First-principles data

Ga on Si's site next to Se on Si's site in diamond cubic Si (Fd-3m) (in its lowest form at each charge) was studied in HSE06, where its (0/+) level relative to the valence band maximum equals 0.95 eV, its pressure coefficient of the energy separation from the VBM up to the (+1/0) level equals -6 meV/GPa and its pressure dependence of the (+1/0) level depth below EC, d(EC − ET)/dP equals -12 meV/GPa.
The ligand transfer F* + NbCl5 → Cl* + NbFCl4, which hands Cl to a top Si atom (originally bonded to 3 O and 1 F) on amorphous SiO₂ film surface carrying 4.1 fluorine atoms per nm² (periodic surface cell, 1.45 nm² in area) was studied in RPBE//r²SCAN+rVV10 (remark: r2SCAN+rVV10 missed its lab check on barriers; one patch of a glass that a learned potential made; the surface is metastable, as it has a lower form), where its intrinsic activation energy (relative to the adsorbed reactant) equals 1.14 eV, its transition-state energy relative to the separated reactants equals 1.57 eV, its activation energy of the reverse reaction, measured from the adsorbed products equals 0.95 eV and its maximum energy climb along the path through desorption, from any state to a later one equals 1.57 eV.